DFT results

According to r²SCAN, Mg3InSn2 [Cmmm] has an avg. Bader charge (Mg) of 1.46 e, an avg. Bader charge (In) of -1.23 e and an avg. Bader charge (Sn) of -1.57 e. According to r²SCAN, YAgGa6 [P4/mmm] has a 4d orbital population per Y atom (occupied states) of 2.0, a band center ε_4d − EF of occupied Y states of -2.71 eV, a 4d orbital population per Ag atom (occupied states) of 9.6, a band center ε_4d − EF of occupied Ag states of -6.25 eV, a 4s orbital population per Ga atom (occupied states) of 1.1 and a band center ε_4s − EF of occupied Ga states of -6.96 eV.